First-principles data

According to MACE-MPA-0 (machine-learned potential), YScN₂ (P6̄m2, no. 187) (pressure: 5 GPa) has an atomic volume of 14.9 Å3/atom.
According to PBEsol, BaSrHf2O6 (P4/mmm) (+1.2% uniaxial strain along [001]) has an atomic volume of 14.1 Å3/atom.